Computed values

crystal & symmetry & functional & result \\
\hline
FeIr$_{6}$Cu & P4/mmm, no. 123 & LAK & density of states within about 0.2 eV of the Fermi level 0.876 states/eV per atom; spin polarisation near the Fermi level -7.40 %; largest spin moment on one atom 3.334 μB \\
TiNi$_{6}$P & P4/mmm, no. 123 & PBEsol & formation energy -0.4 eV per atom \\